DFT results

When zinc indium fluoride (ZnInF4) (space group P1, No. 1) is calculated with r2SCAN, the mh* at 11° from [1−10] is 2.2 m0, the mh* at 11° from [110] is 3.3 m0 and the valence-band hole effective mass at an angle of 5° to the reciprocal axis c* is 35 m0.